According to r2SCAN+rVV10, the band of the antisymmetric deformation of SiH3 bonded to Ge (2 modes per cell) at the reacting site after the step SiH3Cl(g) → SiH3* + Cl* (at the two atoms of one dimer (bare Ge and bare Ge)) on Si(001)-(2×1) surface terminated with hydrogen except at the reaction site (supercell cross-section 2.4 nm²) (remark: the product may have lower forms) has a min. harmonic freq. in the band of 935 cm^-1 and an ω_harm (highest mode of the band) of 941 cm^-1. According to r2SCAN+rVV10, the band of the rock of CH3 bonded to Si (2 modes per cell) at the reacting site after the step N-H* + SiMe2(NMe2)2 → N-SiMe(NMe2)2* + CH4 on β-Si₃N₄(0001) surface terminated with 6.0 NH₂ and 6.0 NH per nm² (supercell cross-section 1.5 nm²) (remark: such values missed their lab check in r2SCAN+rVV10; the product may have lower forms) has a min. harmonic freq. in the band of 792 cm^-1, an ω_harm (highest mode of the band) of 815 cm^-1, a band position in the harmonic approximation with the electric vector perpendicular to the surface of 793 cm^-1 and a harmonic frequency ω as probed by a surface-parallel IR field of 812 cm^-1. According to r2SCAN+rVV10, the band of the bend of GeH bonded to Ge and two Si (2 modes per cell) at the reacting site after the step Si-H* + MoO2Cl2 → Si-MoO2Cl* + HCl on Si0.5Ge0.5(100)-(2×1), with one H on each dimer atom (1.2 nm² cell) (remark: one random arrangement of the alloy; the product may have lower forms) has a min. harmonic freq. in the band of 559 cm^-1 and an ω_harm (highest mode of the band) of 587 cm^-1. According to r2SCAN+rVV10, the band of the O-H stretch of OH bonded to Al (2 modes per cell) on AlN(0001) covered by 3/4 ML OH + 1/4 ML H₂O at Al atop sites (supercell cross-section 1.0 nm²) (remark: the slab has an unscreened polarization field; noisy force constants) has a min. harmonic freq. in the band of 3775 cm^-1 and an ω_harm (highest mode of the band) of 3796 cm^-1.